DFT results

| crystal | space group | case | method | remark | average electron effective mass [m_0] |
|---|---|---|---|---|---|
| BaGaBi | P3m1 | - | GLLB-SC | - | 0.28 |
| ZnSiAsP | I212121 | 1 + 1 superlattice | HLE17 | doubtful | 0.43 |
| rubidium thallium fluoride RbTlF2 | No. 51 | 4 + 4 superlattice | LDA | - | 0.50 |
| HfGeO4 (hafnium germanate) | No. 88 | - | MS2 | - | 0.78 |